DFT results

gas-phase reaction Hf(NH2)(NMe2)3 → Hf(NMe2)3 + NH2 by a collision-limit estimate on ωB97M(2)//PBE0-D3(BJ) (remark: not checked against measurements) → log₁₀ of the upper-bound high-pressure-limit rate coefficient in s⁻¹ at 200 °C -31.8, log₁₀ of the upper-bound high-pressure-limit rate coefficient in s⁻¹ at 300 °C -23.3, log₁₀ of the upper-bound high-pressure-limit rate coefficient in s⁻¹ at 400 °C -17.2
α-cristobalite SiO₂(101) with a single-silanol density of 4.9 nm⁻², reaction O-SiH2I* + NH2 → O-SiHI* + NH3 (hydrogen abstraction by a radical; following O-H* + SiH2I2 → O-SiH2I* + HI; the grafted Si is bonded to one O of the surface), cell area 1.63 nm² by r²SCAN+rVV10 (remark: charges from the smooth valence density) → effective Bader charge at the TS geometry of the Si atom taking part in the reaction 2.59 e, effective Bader charge at the TS geometry of the H atom taking part in the reaction -0.45 e, effective Bader charge at the TS geometry of the N atom taking part in the reaction -0.97 e
an antiparallel bilayer of HfSe2 in AbC AcB stacking, sites lettered from the bottom, anions in capitals by rev-vdW-DF2 (remark: not checked against measurements) → computed E_g 0.4 eV
one Si atom on free-standing graphene with a divacancy by r²SCAN+rVV10 (remark: r2SCAN+rVV10 missed the one such barrier measured; only between two bound sites, not for getting free) → barrier to pass through the sheet from its deepest site 5.65 eV
TiN in Fm3̄m, random distribution of Cl on the N sublattice, concentration 12% on the nitrogen sublattice, 5.8 per 100 sites overall by LDA on PBEsol geometries → Fermi-level DOS per atom 0.46 states/(eV atom)
amorphous Al2O3 with 7.2 OH per nm², reaction [C2H5S]* + MoO2Cl2 → Cl* + [C2H5S]MoO2Cl at a full inhibitor layer of ethanethiol (bound by EtSH + OH* → C2H5S* + H2O; 4.5 per nm²), 1.11 nm² cell by HSE06-D3(BJ)//r²SCAN+rVV10 (remark: not checked against measurements; one patch of a glass that a learned potential made; the slab has a lower form) → apparent activation energy relative to the separated reactants -0.61 eV, activation energy E_a referenced to the adsorbed state 0.52 eV, energy of the adsorbed products relative to the separated reactants -1.28 eV, reaction energy to the fully separated products, referenced to the separated reactants -0.18 eV
Cu2O(100) with 5.6 bridging OH per nm² (a model of copper's native oxide), reaction O-H* + Hf(OiPr)4 → O-Hf(OiPr)3* + iPrOH (Hf(OiPr)4 = tetraisopropoxohafnium), 1.43 nm² cell by r²SCAN+rVV10 (remark: crowded by its periodic images) → Bader atomic charge of the H atom taking part in the reaction, at the transition state 0.62 e, Bader atomic charge of the Hf atom taking part in the reaction, at the transition state 2.67 e
wurtzite GaN in P63mc, Cl on N's site, charge +2, no free-carrier scattering, 1e20 defects/cm³, averaged over directions by HSE06 (partly with r²SCAN force constants) + T-matrix and Boltzmann transport (remark: the same calculation in r2SCAN missed its lab check on dopants that give free carriers) → lattice thermal conductivity at room temperature with defect scattering from the mass difference only 226 W/m-K
polar orthorhombic (Pca21) Hf0.5Zr0.5O2 with Er on 6.25% of the cation sites and compensating vacancies on 1.56% of the O sites, (001) film at -2% biaxial strain, one quasi-random Hf15Zr15Er2O63 cell, single domain, axis 1 the long one and 3 along the polarization as counted from fluorite by LDA (remark: not checked against measurements) → elastic constant C11 446 GPa, elastic constant C22 397 GPa, elastic constant C33 419 GPa, elastic constant C23 154 GPa, elastic constant C13 157 GPa, elastic constant C12 212 GPa
uncovered (110) face of molybdenum, C atom (in CH3; bonded to 3 H, and to 3 Mo of the surface) of reacted SiMe3(NMe2) (split into C4H12NSi (on Mo) and CH3 (on Mo)), areal coverage of 0.89 per square nanometer by r²SCAN ΔSCF on r²SCAN+rVV10 geometries (remark: its lab check passed, but had no case like this; other products may be lower) → C 1s BE (vs. E_F, one-point calibration to experiment) 284.25 eV
single Rh adatom at an Bi-substituted A-type step of Rh(111), with every second edge atom replaced by Bi by transition-state theory on r²SCAN+rVV10 with PBEsol's prefactor (remark: this method missed its lab check on barriers; the adatom is metastable, as it's lower once it enters or rearranges the surface; the slab's magnetism may be an artefact; the added element's arrangement is assumed) → single-path rate of adatom descent at the step via the hopping mechanism at 25 °C 1.9e-11 s⁻¹, single-path rate of adatom descent at the step via the hopping mechanism at 100 °C 8e-07 s⁻¹, single-path rate of adatom descent at the step via the hopping mechanism at 250 °C 0.15 s⁻¹, single-path rate of adatom descent at the step via the hopping mechanism at 400 °C 120 s⁻¹
ZnInGaO₄ in R3m, Al substituting for In, ordered host, 1×10²⁰ defects per cm³ in charge state 0 by HSE06 (partly with r²SCAN force constants) + T-matrix and Boltzmann transport (remark: the same calculation in r2SCAN missed its lab check; the real, disordered material conducts heat much less well) → in-plane (⊥ c) lattice thermal conductivity at room temperature 25.9 W/m-K, lattice thermal conductivity along the c axis at room temperature 18.7 W/m-K